Simulation summary

thermal ALD of MoSi2 on Mo/Si-terminated tetragonal MoSi2(110) from Mo(N(CH3)2)4, then SiCl4, then H2, doses: 10 Pa for 2 s then 100 Pa for 10 s then 100 Pa for 10 s, with 5 s purges by a mean-field microkinetic model on optB88-vdW//rev-vdW-DF2 (worse than guessing on published processes) (remark: this model missed its lab check; growth from the precursor alone may be false; the model has no sink for the precursor's carbon, so any that stays limits growth; no growth of MoSi2, with solid Si3N4 favoured; that may be false, as this functional puts deposition too far uphill) → net growth per cycle of molybdenum at a deposition temperature of 100 °C 0.00 atoms/nm², net growth per cycle of silicon at a deposition temperature of 100 °C 0.00 atoms/nm²